Computed values

Task: estimate the r2SCAN+rVV10 result for the reaction AsH2* + H* → AsH* + H2(g) (elimination from an adsorbed fragment; the group's H leaves with the other site's H, and its As atom bonds to that site) at the two atoms of one dimer (Si-AsH2 and Si-H) on otherwise H-terminated Si(001)-(2×1) (2.36 nm² surface cell).
Answer: As-Si bond length of the newly formed bond in the product 2.41 Å